Crystal & System & Theory & Remark & Result \\
\hline
Al2O3(0001) (α phase, clean surface) & C atom (bonded to 3 H and N; C-N 1.49 Å; one of 2 alike) of intact adsorbed Ta(NMe2)5, adsorbed at a surface density of 0.73 × 10¹⁴ per cm² & r2SCAN ΔSCF on r2SCAN+rVV10 geometries & not checked against measurements; partly dissociated, with a bond stretched by over 18%; at best metastable, as a reacted form is lower & C 1s CLS relative to the C bound to 3 H and N in gas-phase PDMAT -0.30 eV; initial-state part of the C 1s shift (relative to C bonded to 3 H and N in gaseous Ta(NMe2)5) 0.52 eV; final-state (screening) part of the C 1s shift (relative to C bonded to 3 H and N in gaseous Ta(NMe2)5) -0.82 eV \\
fluorinated (-111) facet of m-HfO2 (θ_F = 18.3 nm⁻²) & C atom (bonded to 3 H and N; C-N 1.45 Å; one of 9 alike) of intact adsorbed Ta(NMe2)5, adsorbed at a surface density of 0.76 × 10¹⁴ per cm² & PBEsol ΔSCF on r2SCAN+rVV10 geometries & not checked against measurements; the surface is metastable, as it has a lower form; a bond of the surface opens & C 1s CLS relative to the C bound to 3 H and N in gas-phase PDMAT 2.81 eV \\